[r2SCAN+U+rVV10] TlCrTiCl6 (space group C2/c): band centre from the valence band top (filled shells, Ti 3d) = -3.13 eV, electrons per atom (filled shells, Cl 3p) = 5.5, band centre from the valence band top (filled shells, Cl 3p) = -3.86 eV
[r2SCAN+rVV10] HgIn2TeS3 (space group P1, triclinic): band centre from the valence band top (filled shells, Te 5s) = -10.46 eV, electrons per atom (filled shells, Te 5p) = 4.3, band centre from the valence band top (filled shells, Te 5p) = -1.94 eV, electrons per atom (filled shells, S 3p) = 4.7, band centre from the valence band top (filled shells, S 3p) = -2.44 eV
[r2SCAN+rVV10] TlCuSe (space group P4/nmm, tetragonal): band centre from the valence band top (filled shells, Se 4p) = -3.75 eV
[r2SCAN+rVV10] Cs2AmCl6 (space group I4/mmm, tetragonal): band centre from the valence band top (filled shells, Cl 3p) = -1.90 eV
[r2SCAN+rVV10] CaAg2GeBr6 (space group C2/c, monoclinic): band centre from the valence band top (filled shells, Br 4p) = -2.30 eV
[r²SCAN] BeCdSn2P4 (space group I-4, tetragonal): band centre from the valence band top (filled shells, P 3p) = -2.81 eV
[r2SCAN+rVV10] Cs5TlBr6 (space group C2/m): band centre from the valence band top (filled shells, Br 4p) = -0.87 eV
[r²SCAN] LaCu3Se3 (space group P-31m, trigonal): band centre from the valence band top (filled shells, Se 4p) = -3.70 eV